{"compound": "Ca2LaSbO6(0 0 1) surface", "space_group": "P21/c", "system": "4.1 Å thick film", "method": "DFT-PBEsol", "ionization potential [eV]": 3.9}
{"compound": "FrCdI3(0 0 1) surface", "space_group": "C2/m", "system": "12.2 Å thick film", "method": "DFT-PBEsol", "ionization potential [eV]": 5.8}